Computed values

Crystal & Space group & Case & Functional & Remark & Result \\
\hline
ScTiCuAl$_{3}$ & #187 & 2 + 2 superlattice & DFT (LDA) & doubtful: it includes the strain energy of another functional's geometry & energy of formation -0.4 eV/atom \\
ordered Mg$_{0.5}$Cd$_{0.5}$Te & #59 & 2 + 2 superlattice & DFT-PBEsol & - & reflectance at 589 nm 41.11 %; refractive index at 589 nm 4.463; extinction coefficient at 589 nm 0.684; refractive index at 193 nm 1.160; extinction coefficient at 193 nm 2.390 \\
ScNbCN & #187 & 2 + 2 superlattice & PET-OMat-S (machine-learned potential) & - & elastic Debye temperature 724.9 K \\
Fe2NiAl & F-43m & - & RPA@PBEsol & doubtful: it includes the strain energy of another functional's geometry & energy of formation -0.3 eV/atom \\
chalcopyrite MgGeSb$_{2}$ & - & - & DFT-PBEsol & doubtful: the gap is so narrow that the bands may be inverted & mean electron mass 0.04 m_e \\
RhAuCd2In2 & P4mm & 3 + 3 superlattice & DFT-HSE06 & - & volume 22 Å³/atom \\
YGaSiGe & #123 & 2 + 2 superlattice & DFT (LDA) & - & density of states within about 0.4 eV of the Fermi level 0.414 states/eV per atom \\
CaLaTeSe & #99 & 4 + 4 superlattice & DFT-r2SCAN & - & volume 31 Å³/atom \\
GdAsO4 & I41/amd & - & HISS & - & largest spin moment on one atom 6.940 μB \\
MnFe$_{2}$Si & #225 & - & WC & doubtful: the average over energy may be far from the value at the Fermi level itself, and can even change the other way & spin polarisation near the Fermi level 83.19 % \\
Hf2ZrTiC2Si2 & Pm & 1 + 1 superlattice & SevenNet-l3i5 (machine-learned potential) & - & volume 15 Å³/atom \\
Sc2AlGaN4 & Pm & 1 + 1 superlattice & HSE06+BSE & - & reflectance at 589 nm 19.00 %; refractive index at 589 nm 2.545 \\
elemental manganese & #229 & - & DFT-PBEsol & - & density of states within about 0.4 eV of the Fermi level 2.089 states/eV per atom \\
Ti2Fe4AlGa & Pmma & 2 + 2 superlattice & DFT-PBEsol & - & energy of formation -0.4 eV/atom \\
Ti$_{3}$Nb$_{3}$Si$_{2}$ & #25 & 1 + 1 superlattice & MS-PBEl & - & volume 16 Å³/atom \\
ordered Ga$_{0.5}$Al$_{0.5}$Se$_{0.5}$S$_{0.5}$ & - & isolated sheet & HISS & doubtful & electron affinity 3.2 eV \\
Pt2Mg3Ag3 & R-3m & 1 + 1 superlattice & DFT (LDA) & - & density of states within about 0.4 eV of the Fermi level 0.361 states/eV per atom \\
Ta$_{3}$Ni$_{2}$ & #139 & - & DFT-PBEsol & - & volume 15 Å³/atom \\
La$_{2}$Ir$_{2}$Zn & #71 & - & vdW-DF-cx & - & density of states within about 0.4 eV of the Fermi level 0.635 states/eV per atom \\
ZrRhPdAg & #47 & - & DFT-PBEsol & - & volume 16 Å³/atom \\
Y$_{4}$Ru$_{2}$Zn$_{2}$BC & #51 & 2 + 2 superlattice & DFT-PBEsol & - & calculated band gap 0.0 eV \\
FeCoPt$_{6}$ & #225 & 1 + 1 superlattice & rVV10 & - & density of states within about 0.4 eV of the Fermi level 1.199 states/eV per atom; spin polarisation near the Fermi level -38.81 %; largest spin moment on one atom 3.238 μB; magnetocrystalline anisotropy (positive for an easy axis) 0.000 meV/atom; magnetocrystalline anisotropy per volume (positive for an easy axis) 0.000 MJ/m³; orbital moment of the most magnetic element 0.106 μB \\
Zr$_{4}$Co$_{3}$Ga & #123 & - & PBEsol+DMFT & - & calculated band gap 0.0 eV \\
Ba$_{2}$AuAs & #225 & - & DFT-HSE06 & - & lattice constant a 7.991 Å; density 7.115 g/cm³; mean distance to the nearest neighbour 3.460 Å; mean distance from Au to its 8 nearest neighbours 3.460 Å \\